Simulation summary

crystal, case, method, remark, "lg of the substrate-to-substrate uptake rate ratio, Mo(110) divided by SiO₂, T = 150 °C", "lg of the substrate-to-substrate uptake rate ratio, Mo(110) divided by SiO₂, T = 250 °C", "lg of the substrate-to-substrate uptake rate ratio, Mo(110) divided by SiO₂, T = 350 °C"
bare Mo(110) surface relative to amorphous SiO₂ with 4.1 OH nm⁻², "initial uptake of bis(tert-butylimido)bis(dimethylamido)molybdenum after the inhibitor butanal (100 Pa; a layer with a one-molecule gap in each cell wherever it stays), at 10 Pa precursor", transition-state theory on rev-vdW-DF2//r²SCAN+rVV10 (no better than guessing on published processes), "this method missed its lab check on sticking probabilities; first steps on ideal surfaces, not a film's selectivity; one patch of a glass that a learned potential made; the slab has a lower form; this approach missed its lab check on selectivity; uptake on Mo(110) may be too low; uptake on SiO2 may be too high", -67.3, -56.6, -49.3